Crystal & Symmetry & System & Method & Remark & Isotropic HFC of ⁸⁷Sr [MHz] & Axial part (A∥ − A_iso)/2 of the ⁸⁷Sr hyperfine interaction [MHz] \\
\hline
tetragonal strontium titanate & I4/mcm & V_{O}–Al_{Ti} complex, charge +2, spin 1/2, on the O site with 4 Sr and 2 Ti at a mean 2.49 Å, about C1 symmetry, nucleus: Sr with 11 O at 2.63 to 2.88 Å, 2.78 Å from the atom with the most spin, mean of 2 alike & DFT-HSE06 & some of the distortion may be the host's own; the isotropic part lacks core polarization & 0.97 & -0.34 \\
polar orthorhombic hafnium oxide & Pca2_1 & Ta_{Hf}–Sr_{Hf} complex, charge 0, spin 1/2, about C1 symmetry, nucleus: Sr with 8 O at 2.31 to 3.05 Å, part of the defect, 2.32 Å from the atom with the most spin & PBEsol on HSE06 geometries & this charge is never the stable one; the electron may be partly the host's own; the isotropic part lacks core polarization & -14.1 & -7.13 \\